Simulation summary

Task: estimate the DFT (r2SCAN) result for hexagonal TaRhGa in P6_3/mmc, No. 194.
Answer: Ga 4p orbital occupancy per atom 2.3 and normalized first moment of the occupied Ga 4p projected density of states about EF -3.90 eV

Task: estimate the r²SCAN+rVV10 result for BiTeSe in C2/m.
Answer: ⟨V_Bader⟩(Bi) 25.8 Å^3, ⟨V_Bader⟩(Te) 36.3 Å^3 and ⟨V_Bader⟩(Se) 31.1 Å^3

Q: What does DFT (r2SCAN) give for cubic La12Ni6Ge in Im-3, No. 204?
A: The unscreened Drude plasma energy is 2.04 eV, the lowest plasmon energy ħω_pl is 11.04 eV, the −Re(ε)/Im(ε) at a wavelength of 633 nm is 0.25, the absorptance averaged over the solar spectrum in the opaque limit is 38 %, the visible light transmittance of a 10 nm film is 26 % and the absorptive part ε2 of the interband dielectric function averaged from 800 to 2500 nm is 47.

Q: What does DFT (r2SCAN) give for tetragonal CoPdAl2 in P4/mmm, No. 123?
A: The Co 3d orbital occupancy per atom is 8.0, the normalized first moment of the occupied Co 3d projected density of states about EF is -2.07 eV, the Pd 4d orbital occupancy per atom is 9.3, the normalized first moment of the occupied Pd 4d projected density of states about EF is -4.22 eV, the Al 3p orbital occupancy per atom is 2.3 and the normalized first moment of the occupied Al 3p projected density of states about EF is -4.37 eV.